We ran HSE06 on r2SCAN+rVV10 geometries on an antipolar Pbca HfO₂ (100) slab in vacuum (6 cation layers) (indexed on a 10.0 × 5.2 × 5.0 Å cell, with 4 H2O taken up on each face per 26 Å² cell) (remark: not checked against measurements) and found that its excess energy over the bulk monoclinic (P21/c) polymorph and free H₂O molecules at 0 K is -118.1 meV per cation and its bulk energy difference ΔE, parent phase minus monoclinic (P21/c) phase is 57.8 meV per cation.
When an m-Hf₀.₅Zr₀.₅O₂ (011) slab in vacuum (P21/c, 8 cation layers) (Hf and Zr in alternate planes, with 3 H2O taken up on each face per 38 Å² cell) is calculated with PBEsol on r2SCAN+rVV10 geometries (remark: not checked against measurements), the excess energy over the bulk monoclinic (P21/c) polymorph and free H₂O molecules at 0 K is -76.0 meV per cation.